Calculated properties

| Formula | Space group | Case | Functional | Electron affinity [eV] | experiment |
|---|---|---|---|---|---|
| cubic diamond (C) | - | (110) surface plane, 7.5 Å thick hydrogen-passivated film | PBEsol | 1.0 | - |
| Na3Ag2Cl5 | R-3m | (11-20) surface, 6.1 Å film | PBE | 2.9 | - |
| ferroelectric LiNbO3 | R3c | (11-20) surface plane, 10.3 Å thin film | RPBE | 3.7 | LiNbO3 (R3c): electron affinity 1.5 eV |
| As2Se3 | C2/m | two-dimensional crystal, 1 ML | PBE+D3(BJ) | 4.4 | - |